hexagonal Ti2PdAs2 (No. 194) by r²SCAN → reflectance trough wavelength 410 nm, reflectivity at the bottom of the spectral dip 40 %
orthorhombic YSn (No. 62) by r²SCAN → ΔHf -0.84 eV per atom